Computed values

tantalum titanium zinc silicide TaTi₃Zn₂Si₂ (space group Fmm2) by MACE-MPA-0 (machine-learned potential) => volume 15.0 Å³/atom
trigonal tellurium (0001), 4.0 Å film by PBEsol => work function 4.12 eV; vs observed: Te (A8, P3121): work function 4.73 eV (thermionic)
L10 FePt (space group P4/mmm), (110) surface, 7.6 Å film by PBE (remark: doubtful: it includes the strain energy of another functional's geometry) => surface energy 2.33 J/m2
boron monoarsenide (BAs), Si(B) in a sheet, 1 in 16 by HSEsol (remark: doubtful: the step to a band edge, which was taken from another method's bands, may not hold here) => electron affinity 4.45 eV
ZnGeCSe (space group I212121), neutral Cu interstitial, 32-atom cell, from the pure elements by MACE-MPA-0 (machine-learned potential) => defect formation energy 1.20 eV
intermetallic MgAg₂, (001)-cut slab, about 10 Å thick ({0001} on the underlying hexagonal axes) by PBEsol => density of states within about 0.2 eV of the Fermi level 0.313 states/eV per atom
orthorhombic platinum monosilicide (001) (space group Pnma), 11.8 Å film by LDA => work function 4.83 eV; vs observed: PtSi (Pnma): work function 5.4 eV (300 K)
WSe2, Nb substituting for W in a sheet, 25% Nb by LDA => height between the outermost atoms 3.368 Å, mean distance from the doped site to its 6 nearest neighbours 2.549 Å, change in area per atom 1.668 %
Hf₂TiCN₂ (space group P3m1), P(C), 1 in 4 by r2SCAN (remark: doubtful) => substitution energy 1.50 eV
IrCoGeSi (100) (space group P2₁), 9.2 Å film by PBEsol => density of states within about 0.2 eV of the Fermi level 0.794 states/eV per atom
lanthanum rhodium germanide LaRhGe₃ (space group Fmm2), Ge(Rh)⁰, under +1.2% of biaxial strain in the (110) plane (on the ordered crystal's own axes), 25-atom cell, from the pure elements by PET-OMAD-S (machine-learned potential) => defect formation energy 2.86 eV
Mn8Ru4SiGe3 (space group P-43m) by SevenNet-l3i5 (machine-learned potential) => transverse speed of sound in a polycrystal 2.055 km/s, elastic Debye temperature 297.5 K